Calculated properties

FeMnF₅(201) surface in Pnma by r2SCAN+U -> specific surface energy 0.41 J m-2
TaMnLaCaO₆ in P2₁ by r2SCAN+U -> G 66 GPa, tensile modulus 172 GPa
Fe₉Mg₃O₁₅N in R3m by HSE06 -> enthalpy of formation -1.86 eV/atom
ZnPd₂Ni in Fm-3m by r2SCAN -> mean atomic volume 13.4 A^3/atom